First-principles data

4H-silicon carbide, Si-site vanadium adjacent to C-site Cl, 4H polytype, charge +1, spin 3/2, on the quasi-cubic site of C and the quasi-cubic site of Si, about Cs symmetry, nucleus: C with 4 Si at 1.86 to 1.89 Å, 6.65 Å from the atom with the most spin, mean of 2 alike
functional: PBEsol on HSE06 geometries
¹³C isotropic hyperfine parameter a_iso: 12.5 MHz
¹³C anisotropic hyperfine parameter b (A∥ = a + 2b): 0.35 MHz
net unpaired spin inside the atomic Voronoi polyhedron: 0.015 electrons

C (Fd-3m), S on C's site next to interstitial C, charge +1, spin 1/2, about C1 symmetry, nucleus: C with 4 C at 1.49 to 1.56 Å, 2.22 Å from the atom with the most spin
functional: DD-PBE0 on HSE06 geometries
¹³C isotropic hyperfine parameter a_iso: 33.5 MHz
¹³C anisotropic hyperfine parameter b (A∥ = a + 2b): 3.52 MHz
net unpaired spin inside the atomic Voronoi polyhedron: 0.029 electrons